SrMg6La5 (C2/m) | r2SCAN meta-GGA | lattice parameter a 9.822 Å | unit cell dimension b 17.00 Å | cell length c 5.670 Å
Mo2CoNi2Si4 (P-3m1), (10-10) surface, 13.0 Å film | HSE06 hybrid DFT | calculated band gap 0.0 eV